DFT results

DFT (r2SCAN) gives Bi₂O₂S₃Sr₂ (C2/m) a conduction-band effective mass of 0.42 mₑ.
rev-vdW-DF2 gives S₈Sn₃Zr (P2/m) a conduction-band effective mass of 0.56 mₑ.
DFT (PBEsol) predicts that Al₃GaMg₂S₄Se₄ (P1) has a conduction-band effective mass of 0.27 mₑ.
r²SCAN+D4 gives Al2S2Se (C2/m) a conduction-band effective mass of 0.64 mₑ.
hybrid DFT (HSE06) predicts that Ca₂GeP₂ (Cmc2₁) has a conduction-band effective mass of 0.30 mₑ.
r²SCAN+D3(BJ) gives a freestanding sheet of Mo₄S₄Se₆W (Cm) (1 layer) a conduction-band effective mass of 0.46 mₑ.
WC gives Ag₂In₂SSe₃ (Pc) (remark: doubtful: the gap is so narrow that the bands may be inverted) a conduction-band effective mass of 0.04 mₑ.
DFT (PBEsol) predicts that Ba₂CdSb₂ (Cmc2₁) has a conduction-band effective mass of 0.16 mₑ.
DFT-LDA predicts that AsClTe (P6₃mc) has a conduction-band effective mass of 0.20 mₑ.
hybrid DFT (HSE06) predicts that Ba2Cu2Cr2TeS5 (Pm) (remark: doubtful) has a conduction-band effective mass of 0.70 mₑ.
DFT (r2SCAN) gives Al4ZrSiO10 (Amm2) (remark: doubtful) a conduction-band effective mass of 2.69 mₑ.
r²SCAN+SOC predicts that AgBaCuSSe (C2/m) (remark: doubtful) has a conduction-band effective mass of 0.51 mₑ.
r²SCAN+D3(BJ) predicts that a freestanding sheet of HRhS₂ (Pmn2₁) (1 layer) (remark: doubtful) has a conduction-band effective mass of 0.18 mₑ.
MGGAC predicts that As₃La₄P (Cmmm) (remark: doubtful: the gap is so narrow that the bands may be inverted) has a conduction-band effective mass of 0.18 mₑ.
DFT (r2SCAN) predicts that Hf₃Li₄Pb₄Rh₄Ti (P4̄3m) (remark: doubtful) has a conduction-band effective mass of 3.23 mₑ.
WC gives Br₂CsI (R3̄m) a conduction-band effective mass of 0.80 mₑ.